Simulation summary

1. amorphous InGaZnO4, O atom (neighbours Zn at 2.10 Å (which has 4 O), In at 2.11 Å (4 O), In at 2.28 Å (5 O), In at 2.42 Å (5 O); 2.45 Å from the defect) at an O vacancy (charge 0; the missing O was bonded to 3 In; nearest metals In at 1.7 Å, In at 1.8 Å, In at 2.1 Å, Zn at 3.1 Å and In at 3.2 Å), 1 eV broadening applied, energy calibrant: measured ZnO peak: r2SCAN with half a core hole (remark: not checked against measurements; a learned potential made the glass) σ_peak (O K-edge absorption, 1st of 2 peaks) 0.78 Mb, O K-edge XAS intensity at the top of peak 2 of 2 (as a cross section) 1.21 Mb